Calculated properties

1. TiRu4Al3 (I4/mmm, #139), Pt on the Ru site, substitution level 1/16: optB88-vdW density of states within about 0.4 eV of the Fermi level 0.616 states/eV per atom
2. NbCr6Sn5Ge (P-6m2): TM (remark: doubtful: it includes the strain energy of another functional's geometry) formation energy 0.1 eV/atom
3. CsAlSe2 (Ama2, #40), (110) facet, 13.8 Å thick layer: DFT-HSE06 ionization potential 5.6 eV
4. Ti3TaIn2C2 (P3m1, #156), W on the Ta site, substitution level 1/4: DFT-r2SCAN lattice constant a 3.116 Å, lattice constant c 14.24 Å, mean distance from the doped site to its 3 nearest neighbours 2.157 Å, change in volume per atom -0.669 %